1. Cr7NiMo8B8 [Cm]: HISS density of states within about 0.4 eV of the Fermi level 0.430 states/eV per atom
2. Au3Ag2Bi3 [P63/mcm]: HSE06 density of states within about 0.4 eV of the Fermi level 0.328 states/eV per atom
3. V6MoGe [Pm-3, #200]: LDA density of states within about 0.4 eV of the Fermi level 0.979 states/eV per atom
4. Hf3Zn3N [Fd-3m, #227]: HSE06 density of states within about 0.4 eV of the Fermi level 0.492 states/eV per atom
5. BaMgPdAl [R3m], Ga substituting for Al, 1 in 8: MS-PBEl density of states within about 0.4 eV of the Fermi level 0.704 states/eV per atom
6. Mg3RhPt2In3 [P31m, #157], neutral antisite Mg on the In sublattice (MgIn), 54-atom cell: PBEsol density of states within about 0.4 eV of the Fermi level 0.426 states/eV per atom
7. SrAg2Al3 [P6/mmm, #191]: r2SCAN+D3(BJ) density of states within about 0.4 eV of the Fermi level 0.254 states/eV per atom
8. MnCo3Ga2 [P4/mmm, #123]: PBEsol density of states within about 0.4 eV of the Fermi level 0.675 states/eV per atom, spin polarisation near the Fermi level 43.86 %, largest spin moment on one atom 2.725 μB, magnetocrystalline anisotropy (positive for an easy axis) 0.021 meV/atom, magnetocrystalline anisotropy per volume (positive for an easy axis) 0.296 MJ/m³, orbital moment of the most magnetic element 0.012 μB